Calculated properties

## (11-20)-plane 180° domain wall of wz-Zn0.917Be0.083O, armchair polarity-inversion boundary, single sample of random alloy occupancy over 240 sites
r2SCAN+rVV10 results
remark: not checked against measurements
E_DW: 218 mJ/m²
average Peierls-type barrier for one-step motion of a flat domain wall: 137 mJ/m²

## a-Al2O3 with a surface OH coverage of 7.2 per nm², reaction O-[C3H9Si]* + MoO2Cl2 → O-MoOCl2(O[C3H9Si])* at a full inhibitor layer of hexamethyldisilazane (bound by SiMe3(NHSiMe3) + H* → SiC3H9* + SiC3H11N; 2.7 per nm²), 1.11 nm² supercell
ωB97M-V//r2SCAN+rVV10 results
remark: not checked against measurements; one patch of a glass that a learned potential made; the slab has a lower form
energy of the transition state with respect to the separated reactants: 0.86 eV
barrier height measured from the adsorbed state: 1.48 eV
final-state energy with products adsorbed, relative to reactants at infinite separation: -0.47 eV

## F⁻-mediated aqueous Si–N bond hydrolysis in the Si(NH2)2(OH)-NHSiH3 cluster model of SiN_x, associative attack at 1 molar etchant, with 3 more water molecules included explicitly
B3LYP-D4/C-PCM results
remark: this method missed its lab check; ωB97M-V's Si-N barriers are far below those from measured etch rates
Gibbs free energy rise ΔG (25 °C, between the two barrier-defining points of ωB97M-V): 74.9 kJ mol⁻¹

## IGZO (InGaZnO4) [P2/m], V_{Ga}, cation-ordered phase, lowest-total-energy configuration at each defect charge
HSE06 results
remark: a doubtful state; not checked against measurements
V_rel (q = 0): 6.4 Å3

## a-HfO2 with a surface OH coverage of 6.7 per nm², tetrakis(dimethylamido)hafnium adsorbed on a full inhibitor layer of butylphosphonic acid (bound by BuPO3H2 + OH* → PC4H10O3* + H2O; 3.3 per nm²), less one molecule per cell,, 1.19 nm² supercell
ωB97M-V//r2SCAN+rVV10 results
remark: not checked against measurements; one patch of a glass that a learned potential made
molecular ΔE_ads (negative for binding): -1.07 eV

## diamond cubic Si [Fd-3m], Pd on Si's site next to interstitial H, net spin 1 μB at charge 0 and 0 μB at charge -1
r2SCAN + one-dimensional multiphonon theory with HSE06 coupling results
remark: the spin is unsure; one vibration describes it poorly; such values missed their lab check badly, and real capture can be far faster
direct multiphonon electron capture cross-section at 300 K, charge state 0: 1.5e-15 cm²

## an isolated pair of neutral Ti and Mn atoms, lowest electronic state found, head-on collision, by centre-of-mass energy
scalar-relativistic LDA results
remark: not checked against measurements
distance of closest approach at 1000 eV: 0.503 Å
distance of closest approach at 3000 eV: 0.337 Å

## gaseous IO, name: iodine monoxide
r2SCAN-D4//ωB97X-D3(BJ) results
AIE: 9.63 eV